DFT results

crystal & symmetry & theory & permittivity at 633 nm (ε1) & permittivity at 633 nm (ε2) \\
\hline
NiAuZn & Cm & DFT (r2SCAN) & -3.9 & 19 \\